First-principles data

pristine Si(100) in the p(2×2) asymmetric-dimer structure, one impact of a neutral 50 eV Ar atom, incident at 75° from the normal, on a line that passes 1.56 Å from Si at the top and 1.55 Å from Si 0.7 Å below the top, slab at 0 K; PBEsol on r2SCAN geometries (remark: not checked against measurements; one trajectory, not a mean; too near zero to tell its sign); lasting energy change (of the relaxed slab and whatever left it, at rest, over the untouched slab and the free projectile): 0.08 eV